DFT results

[r²SCAN+U+rVV10] CoSnNbO6 in P2: ΔE_f = -2.10 eV/atom
[r2SCAN] ZrReB4 in Cmmm: bulk modulus = 279 GPa
[r2SCAN] Ba4CoFeN4 in P21/m: atomic volume = 22.6 Å3/atom
[HSE06] Al2Ge2O7 in P-1: calculated band-gap energy = 5.52 eV
[r2SCAN] Y2Ge in Ima2: atomic volume = 26.1 Å3/atom
[r2SCAN] Ba3B17O4 in Pmn21: atomic volume = 10.6 Å3/atom
[r²SCAN+rVV10] Mo5O14Cl2 in P21: shear modulus G = 27 GPa, Young's modulus = 59 GPa
[r2SCAN] NbV2Mn6 in I4/mmm: maximum magnetic moment on an individual atom = 3.64 Bohr magnetons, saturation magnetic polarisation J_s = 0.00 T, abs(P(E_F)) = 0.00 %
[r2SCAN] Ba5GeN2 in Pm: ΔE_f = -0.57 eV/atom
[r2SCAN] La3AgO5 in P63/mcm: net spin moment = 0.00 Bohr magnetons per atom
[r²SCAN+U] Ag2HfVO5 in C2/c: crystallographic density D_x = 7.03 g/cm3, ΔE vs. competing phases = 33 meV per atom
[r2SCAN] AlTiN in R3m: calculated band-gap energy = 0.00 eV
[r2SCAN] MgSi5 in P3: ΔE_f = 0.07 eV/atom
[r2SCAN] Ti5MnSb3 in P63/mcm: bulk modulus = 113 GPa
[HSE06] ordered Sr0.8Ca0.2O in I4/m: calculated band-gap energy = 4.88 eV
[HSE06] CoSO3·5H2O in P1: calculated min. direct gap = 4.89 eV
[r2SCAN] W3CrPt8 in Cmmm (remark: the magnetic order is undecided): net spin moment = 0.18 Bohr magnetons per atom
[r2SCAN] VH in I-4m2: crystallographic density D_x = 5.23 g/cm3, atomisation energy per atom = 3.77 eV/atom, DOS(E_F) = 0.131 per eV per atom [experiment: VH (phase not stated): density 5.4 g/cm³]
[r²SCAN+rVV10] Rb2PdSe2 in Immm: shear modulus G = 15 GPa, Young's modulus = 40 GPa
[PBEsol+DMFT at 600 K with a fixed double counting] Sc5Co2Pd4Sn2Sb3 in I-4m2, double counting: fixed, bands: pbesol, kelvin: 600: magnetic-ion PDOS normalized to the total DOS at the poorer DMFT gap edge (0 when the gap is absent or determined by a wide band) = 0.00 %
[r²SCAN+rVV10] Sb2F5 in C2: atomic volume = 16.2 Å3/atom
[r2SCAN] ZnTa2N4 in Fd-3m: ΔE_f = -0.99 eV/atom
[r²SCAN+rVV10] In2SiSe5 in Pc: ΔE_f = -0.59 eV/atom
[r²SCAN+rVV10] Ta2O3 in P4/m: crystallographic density D_x = 11.38 g/cm3, ΔE vs. competing phases = 91 meV per atom, atomisation energy per atom = 7.62 eV/atom, DOS(E_F) = 0.20 per eV per atom